PBEsol gives ordered Sn0.5Ge0.25Si0.25N in I-42m an electronic DOS in a window of about ±0.2 eV centered on the Fermi energy of 0.352 states/eV per atom.

PBEsol gives Nb7In in Cmmm (at 3 GPa) an electronic DOS in a window of about ±0.2 eV centered on the Fermi energy of 0.756 states/eV per atom.

HSE06 predicts that HfAuAg in I4mm has an electronic DOS in a window of about ±0.2 eV centered on the Fermi energy of 0.344 states/eV per atom, a mean Fermi speed of 2.388 10⁵ m/s, a C11 of 155.4 GPa, a C12 of 162.8 GPa, a C13 of 104.2 GPa and a C33 of 249.7 GPa.

WC gives Ag3Sn2 in C2/m an electronic DOS in a window of about ±0.2 eV centered on the Fermi energy of 0.329 states/eV per atom.

r²SCAN predicts that BaGd2Se3 in P-3m1 (on the lattice of BaLa2Se3) has an electronic DOS in a window of about ±0.2 eV centered on the Fermi energy of 0.689 states/eV per atom, a spin polarisation near the Fermi level of -31.01 %, a Hill shear modulus of 24.97 GPa, a Hill-averaged Young's modulus of 61.56 GPa, a C11 of 67.67 GPa and a C12 of 18.32 GPa.

WC gives Sn2C in Fm-3m an electronic DOS in a window of about ±0.2 eV centered on the Fermi energy of 0.283 states/eV per atom and a mean Fermi speed of 7.544 10⁵ m/s.

PBEsol predicts that NiCu4S5 in I-4 has an electronic DOS in a window of about ±0.2 eV centered on the Fermi energy of 0.809 states/eV per atom.

mBEEF gives Ni2CuPb in Pmmn (remark: doubtful: the average over energy may be far from the value at the Fermi level itself, and can even change the other way) an electronic DOS in a window of about ±0.2 eV centered on the Fermi energy of 0.517 states/eV per atom.